First-principles data

crystal	symmetry	case	method	formation energy [eV/atom]	measured
Co3MoTeO8	P21212	-	r²SCAN+U+rVV10	-1.40	-
MoSn$_{3}$As$_{6}$ (molybdenum tin arsenide)	P2$_{1}$, #4	-	r²SCAN+rVV10	-0.08	-
Ba$_{5}$TbTe$_{3}$ (barium terbium telluride)	P-1, #2	-	r²SCAN	-1.38	-
Nb3CrFe3Co3Ge2	P3m1	-	r²SCAN	-0.17	-
Fe3Cu5	C2/m	-	r²SCAN	0.02	-
wurtzite aluminum antimonide	-	-	r²SCAN+rVV10	-0.23	AlSb (sphalerite, F-43m): formation enthalpy = -12.44 kcal/mol (298 K, extrapolated from 800 K with constant ΔCp, solid-electrolyte emf)
SrPb(SeO$_{4}$)$_{2}$	I-4, #82	-	r²SCAN	-1.44	-
CaGeP	P4/nmm, #129	-	r²SCAN	-0.79	-
Sr$_{3}$RuO$_{5}$ (strontium ruthenium oxide)	P4/nbm, #125	-	r²SCAN	-2.46	-
AlZrMoS$_{5}$ (aluminum zirconium molybdenum sulfide)	R-3m, #166	-	r²SCAN+rVV10	-1.34	-
Ca$_{3}$ZnO (calcium zinc oxide)	Pm-3m, #221	-	r²SCAN	-1.33	-
TiMoGe2	Pbam	no spin	r²SCAN	-0.34	-
ThMnSi$_{2}$ (thorium manganese silicide)	Cmcm, #63	-	r²SCAN	-0.63	-
In$_{5}$Ge$_{3}$ (indium germanide)	P2$_{1}$/c, #14	-	r²SCAN	0.03	-
Co-Ni compound Co$_{5}$Ni	P-3m1, #164	-	r²SCAN	0.01	-
SiNI	Pca21	-	r²SCAN	-0.83	-